Simulation summary

| compound | space group | method | result |
|---|---|---|---|
| rhombohedral Nb2LiNaO6 | R3 | DFT-PBEsol | lattice constant a 5.335 Å; lattice constant c 13.80 Å; density 4.565 g/cm³; mean distance to the nearest neighbour 1.957 Å; shortest distance from O to its first shell of neighbours 1.884 Å; longest distance from O to its first shell of neighbours 2.294 Å |
| L12 Al3Y | Pm-3m | DFT-PBE | volume 19.3 Å³ per atom |
| Pb2ScTaO6 | P4/mmm | MACE-MPA-0 (machine-learned potential) | volume 13.8 Å³ per atom |
| hexagonal InB2P3 | P-6m2 | r²SCAN+D3(BJ) | calculated band gap 0.00 eV |